Simulation summary

| crystal | symmetry | system | method | remark | weak-field ordinary Hall coefficient at 295 K with the magnetic field along the a axis [×10⁻¹⁰ m³/C] | low-field ordinary R_H (295 K, H ∥ c) [×10⁻¹⁰ m³/C] | low-field ordinary Hall constant at 295 K, averaged over field directions (positive if hole-like) [×10⁻¹⁰ m³/C] |
|---|---|---|---|---|---|---|---|
| Ba2NiSi3 | P-62m | r2SCAN structure | r²SCAN with spin–orbit coupling + Boltzmann transport with a constant mean free path | the same calculation in r2SCAN missed its lab check; the mean Hall coefficient's sign depends on the scattering that is assumed; so anisotropic that a polycrystal's value can lie far from the mean | -1.27 | -12.3 | -4.94 |